Within r2SCAN + spin-orbit coupling, CdZnSe2 (space group Cm) is found to have an intrinsic Seebeck coefficient at 900 K of -520 μV K⁻¹. BiTeCl (space group P6₃mc) was studied in HSE06 + spin-orbit coupling, where its intrinsic S_aa(600 K) equals -410 μV K⁻¹, its intrinsic S_aa(900 K) equals -322 μV K⁻¹, its Seebeck coefficient S_c of the undoped material at 600 K equals 309 μV K⁻¹ and its Seebeck coefficient S_c of the undoped material at 900 K equals 265 μV K⁻¹. Within r2SCAN + spin-orbit coupling, HgZnSe2 (space group Cm) (remark: The undoped crystal's own electrons and holes change the coefficient by 10 μV/K or more up to 10¹⁸ per cm³ at 600 K and up to 10¹⁹ at 900 K, and the second set's often at heavier doping and lower temperature too. Those values, of which some even have their sign reversed, hang on the gap, and on giving electrons and holes the same relaxation time. r2SCAN usually makes a gap too narrow. HSE06 gives these bands a gap of 0.84 eV) is found to have an intrinsic Seebeck coefficient at 300 K of -435 μV K⁻¹, an intrinsic Seebeck coefficient at 600 K of -231 μV K⁻¹ and an intrinsic Seebeck coefficient at 900 K of -159 μV K⁻¹. Within r2SCAN + spin-orbit coupling, PbO₂ (space group C2/m) (remark: The undoped crystal's own electrons and holes change the coefficient by 10 μV/K or more up to 10¹⁹ per cm³ at 300 K, up to 10²⁰ at 600 K and up to 10²¹ at 900 K, and the second set's often at heavier doping and lower temperature too. Those values, of which some even have their sign reversed, hang on the gap, and on giving electrons and holes the same relaxation time. r2SCAN usually makes a gap too narrow. HSE06 gives these bands a gap of 0.77 eV) is found to have a Seebeck coeff. (intrinsic, 3rd most conductive direction, 300 K) of -183 μV K⁻¹, a Seebeck coeff. (intrinsic, 3rd most conductive direction, 600 K) of -133 μV K⁻¹ and a Seebeck coeff. (intrinsic, 3rd most conductive direction, 900 K) of -118 μV K⁻¹.